DFT results

Calculations on the (001) surface of wulfenite (PbMoO4) in I41/a (12.0 Å film) with DFT-PBEsol yield a conduction band minimum below the vacuum level of 4.5 eV.

Calculations on the (100) Te5Se surface in P2 (5.8 Å film) with HSE06@PBE yield a conduction band minimum below the vacuum level of 4.6 eV.

With optB88-vdW, we obtain for the (110) thortveitite-type indium digermanate surface (10.6 Å film) a conduction band minimum below the vacuum level of 6.3 eV.

Calculations on the (11-20) Cd2CaP2 surface in P-3m1 (8.6 Å film) with DFT-PBE yield a conduction band minimum below the vacuum level of 3.6 eV.

With HSE06@PBE, we obtain for the (001) GeSiO4 surface in P21/c (9.4 Å film) a conduction band minimum below the vacuum level of 4.0 eV.

Calculations on the (100) AlGaN2 surface in Pmn21 (9.5 Å film) with HSE06@PBE yield a conduction band minimum below the vacuum level of 3.2 eV.

Experimentally, ZrO2 (phase not stated) has an electron affinity of 2.07 eV. With vdW-DF-cx, we obtain for the (010) surface of monoclinic ZrO2 in P21/c (7.9 Å film) a conduction band minimum below the vacuum level of 1.2 eV.

Calculations on the (11-20) surface of CuPt-ordered InGaSb2 in R3m (9.1 Å film) with PBE+D3(BJ) yield a conduction band minimum below the vacuum level of 4.0 eV.

With DFT-PBEsol, we obtain for the (10-10) Al5GaN6 surface in P31m (4.7 Å film) a conduction band minimum below the vacuum level of 3.5 eV.

Calculations on the (100) Sn3Se2Te surface in Immm (8.7 Å film) with DFT (LDA) yield a conduction band minimum below the vacuum level of 4.2 eV.

Calculations on the (10-10) Ga3PAs2 surface in P63mc (3.4 Å film) with RPBE yield a conduction band minimum below the vacuum level of 3.0 eV.

In the lab, AlN (phase not stated) shows an electron affinity of 1.9 eV (clean surface, approximate). With PBE0@PBE, we obtain for the (110) zinc-blende aluminium nitride surface (14.0 Å film) a conduction band minimum below the vacuum level of 2.3 eV.